formula & space group & method & heat of formation [eV per atom] \\
\hline
BiAsSeTe$_{2}$ & P2/m & rVV10 & -0.1 \\